Calculations on the Se_P defect (next to 6 Nb) in As3 Nb5 P3 Ta1 in C2, No. 5 (substituted fraction x = 1/9) with GGA-PBEsol yield a calculated gap between filled and empty levels of 0.000 eV.

With DFT-LDA, we obtain for Li substituting for C (site 1 of 2) in graphite (C) in P63/mmc (2.08% Li) a calculated gap between filled and empty levels of 0.000 eV.

With r2SCAN meta-GGA, we obtain for Pb1 Sn1 Te2 in P4/mmm, No. 123 a calculated gap between filled and empty levels of 0.092 eV.

Calculations on the C_N defect (site 2 of 4) in N3 Sc2 Y1 in Pmmm, No. 47 (substituted fraction x = 1/12) with GGA-PBEsol (remark: doubtful: the moment doesn't fit the electron count, so bands are partly filled on this k-mesh) yield a calculated gap between filled and empty levels of 0.000 eV.

With DFT-LDA, we obtain for the neutral V_Te defect (site 2 of 2) in a sheet of Mo1 Se1 Te1 (36-atom host supercell) a calculated gap between filled and empty levels of 0.019 eV.

With r2SCAN meta-GGA, we obtain for C substituting for N (site 4 of 6) in ScInN2 in P3m1 (1 in 18) a calculated gap between filled and empty levels of 0.000 eV.

With GGA-PBEsol, we obtain for the C_N defect (next to 1 Al and 3 Ga) in Al1 Ga1 In1 N3 in P3m1, No. 156 (16.7% C substitution) a calculated gap between filled and empty levels of 0.000 eV.

With HSE06 hybrid DFT, we obtain for the F_O defect in CaC2-type barium peroxide (25% F substitution) a calculated gap between filled and empty levels of 2.469 eV, a net spin moment of the cell of 1 μB and a largest spin moment on one atom of 0.714 μB.

Calculations on Cd2 Hg4 S3 Te3 in P3m1, No. 156 with GGA-PBE yield a calculated gap between filled and empty levels of 0.000 eV.

Calculations on the C_N defect (4-fold site) in magnesium silicon nitride in P3m1, No. 156 (substituted fraction x = 1/18) with HSE06 hybrid DFT yield a calculated gap between filled and empty levels of 0.000 eV, a net spin moment of the cell of 1 μB and a largest spin moment on one atom of 0.370 μB.

With GGA-PBE, we obtain for the Sn_Al defect in ordered In0.5Al0.5Sb in P3m1, No. 156 (1-in-9 doping, with -1.2% equibiaxial strain parallel to (0001)) a calculated gap between filled and empty levels of 0.000 eV.

Calculations on Sb2S3 in R-3m with DFT-LDA yield a calculated gap between filled and empty levels of 0.176 eV.